Simulation summary

- manganese germanide (Mn3Ge) in P63/mmc: DFT (PBEsol) lattice constant a 5.085 Å, lattice constant c 4.108 Å, density 8.571 g/cm³, mean distance to the nearest neighbour 2.478 Å, shortest distance from Ge to its first shell of neighbours 2.543 Å, longest distance from Ge to its first shell of neighbours 2.554 Å; vs expt.: a = 5.347 Å (D0_19, composition Mn3.4Ge)